ScTeI [Pmmn] by r²SCAN + SOC => valence-band spin splitting 0.00 meV, spin-splitting coefficient α_VB 0.00 eV Å, CB spin splitting 0.00 meV, spin-splitting coefficient α_CB 0.00 eV Å
thallium mercury chloride Tl2HgCl2 [Cmcm] by r²SCAN + SOC => valence-band spin splitting 0.00 meV, spin-splitting coefficient α_VB 0.00 eV Å, CB spin splitting 0.00 meV, spin-splitting coefficient α_CB 0.00 eV Å
C26H34O8 [P1] by r²SCAN + SOC => valence-band spin splitting 0.00 meV, CB spin splitting 0.00 meV
C7H5ClO3 [P2_1/c] by r²SCAN + SOC => valence-band spin splitting 0.00 meV, spin-splitting coefficient α_VB 0.00 eV Å, CB spin splitting 0.00 meV, spin-splitting coefficient α_CB 0.00 eV Å
barium titanium tantalum oxide Ba2Ti3Ta4O18 [P2_1/c] by r²SCAN + SOC => valence-band spin splitting 0.00 meV, spin-splitting coefficient α_VB 0.00 eV Å, CB spin splitting 0.00 meV, spin-splitting coefficient α_CB 0.00 eV Å
C12H12Cl4N2O2U [P-1] by r²SCAN + SOC => valence-band spin splitting 0.00 meV, spin-splitting coefficient α_VB 0.00 eV Å, CB spin splitting 0.00 meV, spin-splitting coefficient α_CB 0.00 eV Å
TlBiSe2 [R-3m] by r²SCAN + SOC => valence-band spin splitting 0.00 meV, spin-splitting coefficient α_VB 0.00 eV Å, CB spin splitting 0.00 meV, spin-splitting coefficient α_CB 0.00 eV Å
CaY2O4 [Cmcm] by r²SCAN + SOC => valence-band spin splitting 0.00 meV, spin-splitting coefficient α_VB 0.00 eV Å, CB spin splitting 0.00 meV, spin-splitting coefficient α_CB 0.00 eV Å
Li2Si2O5 [Ccc2] by r²SCAN + SOC => valence-band spin splitting 4 meV, CB spin splitting 0.00 meV
C6H22B10Ge2 [P2/c] by r²SCAN + SOC => valence-band spin splitting 0.00 meV, spin-splitting coefficient α_VB 0.00 eV Å, CB spin splitting 0.00 meV, spin-splitting coefficient α_CB 0.00 eV Å
cesium potassium magnesium fluoride CsK2MgF5 [Immm] by r²SCAN + SOC => valence-band spin splitting 0.00 meV, spin-splitting coefficient α_VB 0.00 eV Å, CB spin splitting 0.00 meV, spin-splitting coefficient α_CB 0.00 eV Å
lanthanum titanium oxide La2Ti3O9 [P2_1] by r²SCAN + SOC => valence-band spin splitting 3 meV, CB spin splitting 0.00 meV
In5As3S3 [Pmm2] by r²SCAN + SOC => valence-band spin splitting 0.00 meV, spin-splitting coefficient α_VB 0.20 eV Å, CB spin splitting 0.00 meV, spin-splitting coefficient α_CB 0.11 eV Å
MgTa2Rh3Sb3 [Cc] by r²SCAN + SOC => valence-band spin splitting 43 meV, spin-splitting coefficient α_VB 0.24 eV Å, CB spin splitting 0.00 meV, spin-splitting coefficient α_CB 0.13 eV Å
SnRbI2Br [P2_1/m] by r²SCAN + SOC => valence-band spin splitting 0.00 meV, spin-splitting coefficient α_VB 0.00 eV Å, CB spin splitting 0.00 meV, spin-splitting coefficient α_CB 0.00 eV Å
CdSn2S3 [Imm2] by r²SCAN + SOC => valence-band spin splitting 5 meV, spin-splitting coefficient α_VB 0.18 eV Å, CB spin splitting 0.00 meV, spin-splitting coefficient α_CB 0.14 eV Å
CdUO4 [Cmmm] by r²SCAN + SOC => valence-band spin splitting 0.00 meV, spin-splitting coefficient α_VB 0.00 eV Å, CB spin splitting 0.00 meV, spin-splitting coefficient α_CB 0.00 eV Å
AuTeCl7 [P-1] by r²SCAN + SOC => valence-band spin splitting 0.00 meV, spin-splitting coefficient α_VB 0.00 eV Å, CB spin splitting 0.00 meV, spin-splitting coefficient α_CB 0.00 eV Å
KLiTlBr3 [P21/m] by r²SCAN + SOC => valence-band spin splitting 0.00 meV, spin-splitting coefficient α_VB 0.00 eV Å, CB spin splitting 0.00 meV, spin-splitting coefficient α_CB 0.00 eV Å
HgCdBr2 [R-3m] by r²SCAN + SOC => valence-band spin splitting 0.00 meV, spin-splitting coefficient α_VB 0.00 eV Å, CB spin splitting 0.00 meV, spin-splitting coefficient α_CB 0.00 eV Å
yttrium silver scandium selenide YAg3Sc2Se6 [C2/m] by r²SCAN + SOC => valence-band spin splitting 0.00 meV, spin-splitting coefficient α_VB 0.00 eV Å, CB spin splitting 0.00 meV, spin-splitting coefficient α_CB 0.00 eV Å
strontium silver scandium selenide SrAgScSe3 [Pnma] by r²SCAN + SOC => valence-band spin splitting 0.00 meV, spin-splitting coefficient α_VB 0.00 eV Å, CB spin splitting 0.00 meV, spin-splitting coefficient α_CB 0.00 eV Å
yttrium selenide YSe2 [Immm] by r²SCAN + SOC => valence-band spin splitting 0.00 meV, spin-splitting coefficient α_VB 0.00 eV Å, CB spin splitting 0.00 meV, spin-splitting coefficient α_CB 0.00 eV Å
C7H12N4O5 [P2_1] by r²SCAN + SOC => valence-band spin splitting 0.00 meV, CB spin splitting 0.00 meV
C14H12O5S [P-1] by r²SCAN + SOC => valence-band spin splitting 0.00 meV, spin-splitting coefficient α_VB 0.00 eV Å, CB spin splitting 0.00 meV, spin-splitting coefficient α_CB 0.00 eV Å
K2PbP2O7 [P-1] by r²SCAN + SOC => valence-band spin splitting 0.00 meV, spin-splitting coefficient α_VB 0.00 eV Å, CB spin splitting 0.00 meV, spin-splitting coefficient α_CB 0.00 eV Å
C11H11BrO2S [Cc] by r²SCAN + SOC => valence-band spin splitting 0.00 meV, CB spin splitting 0.00 meV
cesium actinium bismuth selenide Cs2AcBiSe4 [P2/m] by r²SCAN + SOC => valence-band spin splitting 0.00 meV, spin-splitting coefficient α_VB 0.00 eV Å, CB spin splitting 0.00 meV, spin-splitting coefficient α_CB 0.00 eV Å
C11H14N2O4 [P2_1] by r²SCAN + SOC => valence-band spin splitting 0.00 meV, CB spin splitting 0.00 meV
orthorhombic perovskite HfCaO3 by r²SCAN + SOC => valence-band spin splitting 0.00 meV, spin-splitting coefficient α_VB 0.00 eV Å, CB split-off energy 0.24 eV, CB spin splitting 0.00 meV, spin-splitting coefficient α_CB 0.00 eV Å
thallium tin chloride Tl2SnCl6 [Fm-3m] by r²SCAN + SOC => valence-band spin splitting 0.00 meV, spin-splitting coefficient α_VB 0.00 eV Å, CB spin splitting 0.00 meV, spin-splitting coefficient α_CB 0.00 eV Å
rubidium palladium protactinium sulfide RbPdPaS3 [Cmcm] by r²SCAN + SOC => valence-band spin splitting 0.00 meV, spin-splitting coefficient α_VB 0.00 eV Å, CB spin splitting 0.00 meV, spin-splitting coefficient α_CB 0.00 eV Å